orthorhombic MoBr$_2$Cl$_2$ (No. 71) by DFT-HSE06 → theoretical minimum direct energy gap 0.84 eV
tetragonal NaAlTe$_2$ (sodium aluminum telluride) (No. 140) by DFT-HSE06 → theoretical minimum direct energy gap 2.03 eV, theoretical E$_g$^SOC 1.92 eV
Mg3SiO4F2 (Pnma) by DFT-HSE06 → theoretical minimum direct energy gap 7.19 eV
monoclinic SrCoRuO$_5$ (strontium cobalt ruthenium oxide) (No. 14) by DFT-HSE06 → theoretical minimum direct energy gap 1.80 eV